First-principles data

Cs2SiTe3 (C2/m) / r2SCAN+rVV10 / volume 43.6 Å³/atom